DFT results

Crystal, Symmetry, Case, Theory, Remark, "Formation enthalpy change of the defect in charge state -1 with -2% equibiaxial strain in the (001) plane, Fermi energy at the valence-band edge [meV]"
monoclinic HfO2, P21/c, "C on O's site next to La on Hf's site, in its lowest form at each charge", HSE06 hybrid DFT, it may have changed its form; not checked against measurements, 524
4H-silicon carbide, -, "C-site P complexed with C-site Cl, ground-state structure at each charge state q", HSE06 hybrid DFT, a charge isn't stable at this strain; not checked against measurements, 1302